First-principles data

r²SCAN+rVV10 run on LiGeON (Pca21) finished: E_form = -1.36 eV/atom
r²SCAN+rVV10 run on Li3Ba2BiTe3 (Pmm2) finished: minimum plasma energy over polarizations = 0.16 eV, planar-surface α_s = 58 %, LSPR quality factor −ε′/ε″ (λ = 1064 nm) = 1.71, 1064 nm reflectivity = 65 %, T_vis (daylight, 10 nm thick film) = 77 %, reflectance difference between polarizations at 1064 nm = 61 points
r²SCAN+rVV10 run on TlBiS2 (R-3m) finished: mass density = 7.41 g/cm3, decomposition energy (negative if stable) = -21 meV per atom, atomisation energy per atom = 3.26 eV/atom
hybrid DFT (HSE06) run on TlGaS2 (I-4m2) finished: magnetic moment per atom = 0.00 μB per atom
a learned potential, Reuss's bound at 300 K, on a structure that the potential relaxed and DFT didn't run on Zr5Si3C (P63/mcm) finished: Reuss bulk modulus at room temperature from a machine-learning interatomic potential = 147.4 GPa
r²SCAN+D4 run on AlPBr5Cl3 (R3) finished: electric field gradient V_zz at the Cl site = 32.53 10²¹ V/m², asymmetry parameter of the electric field gradient at the chlorine site = 0.02, ³⁵Cl nuclear quadrupole resonance frequency = 32.13 MHz, magnitude of the quadrupole coupling constant (QCC) of ³⁵Cl = 64.26 MHz
DFT (r2SCAN) run on Li4BN5 (C2/m) finished: mean atomic volume = 10.6 Å³/atom
DD-r²SCANH with spin-orbit coupling run on Tl2MgF4 (I4/mmm) finished: computed bandgap = 5.71 eV
DFT (r2SCAN) run on Cd2Rh (P4/mmm) finished: mean atomic volume = 20.7 Å³/atom
DFT (r2SCAN) run on MgCuGe (F-43m) finished: minimum plasma energy over polarizations = 7.10 eV, planar-surface α_s = 30 %, LSPR quality factor −ε′/ε″ (λ = 555 nm) = 0.50, 555 nm reflectivity = 32 %, T_vis (daylight, 10 nm thick film) = 82 %, reflectance difference between polarizations at 555 nm = 0 points
DFT (r2SCAN) run on Al3CdSr2 (R-3m) finished: magnetic moment per atom = 0.00 μB per atom
r²SCAN+rVV10 run on LiTiNSe (Pmmn) finished: magnetic moment per atom = 0.00 μB per atom
DFT (r2SCAN) run on PdLi2H3 (Cmcm) finished: mass density = 4.25 g/cm3, decomposition energy (negative if stable) = 19 meV per atom, atomisation energy per atom = 2.77 eV/atom, N(E_F) = 0.12 per eV per atom
hybrid DFT (HSE06) run on PtZn2O4 (P4122) finished: computed minimum direct band gap = 3.57 eV, mass density = 8.31 g/cm3, decomposition energy (negative if stable) = -34 meV per atom
DFT (PBEsol) run on Sc2CoIn (P4/mmm) (remark: the magnetic order is undecided) finished: maximum local magnetic moment = 0.71 μB, net magnetization = 0.08 T, Fermi-level spin polarization magnitude = 16 %, magnetic energy difference ΔE = E_other − E_FM (lowest-energy other order) = 4 meV per magnetic atom
DFT (r2SCAN) run on SnMgSe2 (R-3m) finished: r2SCAN high-frequency relative permittivity = 10.76